First-principles data

r2SCAN+rVV10 predicts that Si16Sb6As32Te9 (P-3) has a volume of 26.4 Å³ per atom.